Computed values

| Compound | Case | Method | Remark | Result |
|---|---|---|---|---|
| cyclo[C(CH2CH3)(SiI)CHCHCHCH] adsorbed on Ni-terminated δ-Ni2Si(100) (axes b < a < c) | - | RPBE//rev-vdW-DF2 | the same calculation in rev-vdW-DF2 missed its lab check | formation energy (gas-phase reference states: CH$_{4}$, SiH$_{4}$, HI, H$_{2}$) 6.68 eV |
| CH$_{3}$C(CH$_{2}$)OH(a) → CH$_{3}$C(CH)OH(a) + H(a) on the Ru(10$\bar{1}$5) facet | - | harmonic transition-state theory on r2SCAN+rVV10//rev-vdW-DF2 | the same calculation in rev-vdW-DF2 missed its lab check on barriers | log10 of the rate constant of the forward reaction in s⁻¹ at 200 °C 8.9; log10 of the rate constant of the forward reaction in s⁻¹ at 300 °C 9.6; log10 of the rate constant of the forward reaction in s⁻¹ at 400 °C 10.0; log10 of the backward rate constant in site⁻¹ s⁻¹ at 300 °C and unit coverages 6.6; log10 of the probability of reaction per surface impingement from the gas at 300 °C 0.0 |
| ruthenium cluster (n = 3) on a bare TiC(100) substrate | lowest-energy isomer identified, without surface reaction | GGA-PBEsol | the same calculation in r2SCAN+rVV10 missed its lab check; rests on an intact structure that is metastable against reacting with the surface | −E$_{form}$ per atom of the adsorbed cluster, relative to isolated adatoms (positive = stable) 0.55 eV; detachment energy of one atom to an isolated adatom 0.49 eV; formation energy per metal atom (reference: bulk metal) 1.95 eV; average binding energy per atom of the supported cluster, free-atom reference (positive = bound) 5.81 eV |
| one added water molecule (whole or as two hydroxyls) in amorphous In-Zn oxide (In:Zn = 5:1) | at a site beside a void where it rests at charge 0 as two hydroxyls, with O bonded to In at 2.25 Å, In at 2.33 Å, In at 2.36 Å, and O bonded to In at 2.18 Å, In at 2.28 Å, In at 2.35 Å, Fermi level at the conduction band minimum, against water vapour | HISS | a learned potential made the glass; not checked against measurements, and a related check on crystals missed; without dispersion; one site in one model | energy of formation for charge state 0 -1.54 eV |
| bare MgO(100) | etch step NF3(g) → F (on 1 Mg) + NF2 (on 3 Mg and 1 O) (NF3 breaking its N-F bond), 1.41 nm² cell | r2SCAN+rVV10 | - | ZPE correction to E$_{a}$ (adsorbed state → TS) -0.06 eV; zero-point energy correction to the TS energy with respect to the isolated reactants -0.03 eV; ΔE$_{ZPE}$ of adsorption into the pre-reaction state 0.03 eV; ZPE correction to ΔE$_{rxn}$ (product relative to separated reactants) 0.01 eV |
| SiH3(NMe2) adsorbed on hydroxylated wurtzite ZnO(10-10), with 3.0 terminal OH, 3.0 bridging OH and 3.0 H2O per nm² | coverage 0.75 per nm², reacted: SiC2H10N (with H from the surface, on O) | ωB97M-V//r2SCAN+rVV10 | not checked against measurements; other products may be lower | E$_{ads}$ for reactive adsorption from the gas phase (negative if exothermic) -0.79 eV |
| amorphous InGaZnO4 of low density (5.53 g/cm³) | In atom (neighbours O at 2.08, 2.12, 2.15, 2.15, 2.30 and 2.40 Å; nearest metal In at 3.16 Å; 4.42 Å from the defect) at an O vacancy (charge +1; the missing O was bonded to 2 Ga and 3 Zn; nearest metals Ga at 1.6 Å, Zn at 2.3 Å, Zn at 2.4 Å, Ga at 2.4 Å and Zn at 2.4 Å) | r²SCAN | not checked against measurements; a learned potential made the glass; this method's Ga and In couplings were 30 to 70% too small in two measured radicals; the isotropic part lacks core polarization; this form is never the stable one in HSE06 | isotropic part of the ¹¹⁵In hyperfine tensor 81.7 MHz; ¹¹⁵In hyperfine coupling tensor principal component (smallest in magnitude) 78.8 MHz; intermediate-magnitude principal value of the ¹¹⁵In hyperfine tensor 79.3 MHz; ¹¹⁵In hyperfine interaction along the principal axis of strongest coupling 87.0 MHz |
| Si(111), with one H on each top Si atom | etch step (*Si)SiH3 + HF(g) + H2O(g) → *SiH + H2O(g) + SiH3F(g) (HF breaking the last Si-Si back bond, with H2O as the proton's relay), 1.15 nm² cell | r2SCAN+rVV10 | - | Si-F distance at the transition state (a bond that the reaction forms) 1.72 Å; O-H distance at the transition state (a bond that the reaction forms) 1.05 Å; Si-H distance at the transition state (a bond that the reaction forms) 3.73 Å; scissile F–H bond length in the transition structure 1.39 Å; scissile O–H bond length in the transition structure 1.01 Å; scissile Si–Si bond length in the transition-state geometry 2.71 Å |